Calculated properties

When Al3PAs2 [I-4m2] is calculated with PBE, the ΔHf is -0.53 eV per atom. We ran LDA on CdZn4Te5 [I-4m2] and found that its ΔHf is -0.38 eV per atom. When CoIrSi4 [No. 123] is calculated with optB88-vdW, the ΔHf is -0.37 eV per atom. When AgCoSi2 [No. 31] is calculated with PBE, the ΔHf is 0.02 eV per atom. When CdPbTe2 [No. 31] is calculated with PBE, the ΔHf is -0.34 eV per atom. We ran r²SCAN+SOC on ClTa2 [No. 12] (remark: doubtful: it includes the strain energy of another functional's geometry) and found that its ΔHf is -0.12 eV per atom. We ran SevenNet-0 (machine-learned potential) on CdZnF4 [Cmmm] and found that its ΔHf is -2.21 eV per atom. We ran PBEsol on AgLaSb2 [No. 129] and found that its ΔHf is -0.78 eV per atom.